Simulation summary

r²SCAN molecular dynamics gives the recoil ejection of MoO from the surface of monolayer of MoS2, then modified (S replaced by O: 0.7 per nm²) (kick along the outward normal to the group MoO as a whole with ligands that it shared with its neighbours, which has 5 Mo-S and 2 O-Mo bonds to the surface and whose Mo lies 1.63 Å below the highest atom, 1.40 nm² cell at 0 K, one trajectory after a recoil of 19.47 eV) a perpendicular kinetic energy E⊥ of MoO at 9.29 fs of 15.59 eV, a perpendicular kinetic energy E⊥ of MoO at 20.53 fs of 8.74 eV, a perpendicular kinetic energy E⊥ of MoO at 34.41 fs of 6.36 eV, a perpendicular kinetic energy E⊥ of MoO at 49.85 fs of 6.22 eV, a perpendicular kinetic energy E⊥ of MoO at 65.53 fs of 5.95 eV and a perpendicular kinetic energy E⊥ of MoO at 81.44 fs of 5.31 eV.